* Co solute at the (10-12)[1-210] symmetrical tilt grain boundary in hcp Ru, one solute atom per 0.69 nm²: r²SCAN (remark: not checked against measurements) free surface segregation energy E_seg (bulk Ru substitutional reference, as-cleaved solute site, exothermic negative) -0.44 eV
* Ni at the Ru/TiN coincidence phase boundary, (0001) plane of Ru against the Ti-terminated (111) plane of TiN, one solute atom per 1.01 nm², matched at 16:13 surface cells, rotated by 13.9°, TiN strained by 0.3% and 0.3%: r²SCAN (remark: not checked against measurements; an idealized interface, with no sites tried inside the TiN; the conductor would break within itself first) free-surface segregation energy of a substitutional solute in ruthenium, segregated to the Ru fracture surface (negative if bound) -0.40 eV